First-principles data

[r2SCAN] Hf4C2N (space group C2/m, No. 12), (001) slab: electron work function = 4.34 eV